WMoO6 (P21); PBEsol; calculated minimum vertical band gap 1.340 eV
Ge3Si3N8 (P-6); rSCAN; calculated minimum vertical band gap 3.807 eV
Al₂SeS (Pmn2₁, no. 31), +1.6% axial strain in the [100] direction; PBEsol; calculated minimum vertical band gap 1.731 eV
BiSbI₆, atomically thin sheet, uniaxial Δa/a0 = +2% at fixed transverse dimensions, with a the shortest lattice vector; HSE06; calculated minimum vertical band gap 3.005 eV